Calculated properties

At the HSE06+D3(BJ) level, P2Se (space group #11) shows a volume of 19.5 Å³/atom.
At the PET-MAD-S 1.6 (machine-learned potential) level, ordered TlSi0.25Ge0.75P (space group #8) shows a shear modulus (Hill average) of 28.74 GPa, a Young's modulus (Hill average) of 74.21 GPa, a Poisson's ratio (Hill average) of 0.291, a longitudinal speed of sound in a polycrystal of 3.910 km/s, a transverse speed of sound in a polycrystal of 2.123 km/s and an elastic Debye temperature of 238.8 K.
According to LAK, BeCdSe2 (space group P-4m2) (remark: doubtful: the cell and its end members may not have kept one structure) has an energy of mixing from BeSe and CdSe in the F-43m structure of 97.42 meV/atom.
At the SOGGA level, SrSnN2 (space group I-42d) (remark: without LO-TO splitting) shows a top optical phonon of 658 cm-1.
At the PBEsol level, ordered LaCuGe0.5Si0.5 (space group #99) shows an energy of formation of -0.61 eV/atom.
At the HSE06 level, O3-LiMoO2 (at 4 GPa) (remark: without LO-TO splitting) shows a top optical phonon of 693 cm-1.
According to SCAN, Ti3Ru4Ir (space group #166) has an energy of formation of -0.56 eV/atom.
At the HSE06 level, La2AsO2 (space group #139) shows a volume of 21.5 Å³/atom.
According to HSE06+D3(BJ), pyrophyllite dehydroxylate (Al2Si4O11) (remark: without LO-TO splitting) has a top optical phonon of 1152 cm-1.
At the HSE06 level, Mg2Sc2Rh3 (space group #166) shows a calculated band gap of 0.00 eV.
At the HSE12 level, HfAuGa (space group F-43m) shows a highest zone-centre vibration of the computed cell of 198.8 cm⁻¹.
According to r2SCAN, NbS (space group #187) has a resistivity times mean free path, ρλ (in the basal plane) of 9.797 10⁻¹⁶ Ω m², a resistivity times mean free path, ρλ (along c) of 6.412 10⁻¹⁶ Ω m² and an energy relative to the NiAs type structure of 1.72 meV/atom.
According to PBEsol, Ag3VS2Te2 (space group #35) (remark: doubtful) has a mean electronic relative permittivity of 8.262, a mean lattice thermal conductivity at 300 K of 2.155 W/(m K), a mean lattice thermal conductivity at 300 K with a single isotope of each element of 2.164 W/(m K) and a long-wavelength refractive index (mean over directions) of 2.874.
At the PBEsol level, Hf2Zr2CN3 (space group P-3m1) shows a calculated band gap of 0.00 eV.
According to WC, Ge5C (space group #4) (+3% strain applied along the [010] axis) has a density of states within about 0.4 eV of the Fermi level of 0.237 states/eV per atom.
At the r2SCAN level, Sc6Ir3NiPd2 (space group Cmmm) shows a volume of 16.9 Å³/atom.